Computed values

At the rev-vdW-DF2 level, Rh(CH2CHCH2)(CO)2(ads) → Rh(CH2CHCH2)(CO)(ads) + CO(ads) on Rh(100) (remark: it probably has a faster way to split) shows a r(Rh···C) of the scissile bond in the transition structure of 2.51 Å, an abs(ν_imag) at the TS, rigid slab of 95 cm-1, a Bader charge on the adsorbate in the transition state (net) of -0.37 e and a ZPE(TS) − ZPE(reactant state) of -0.02 eV.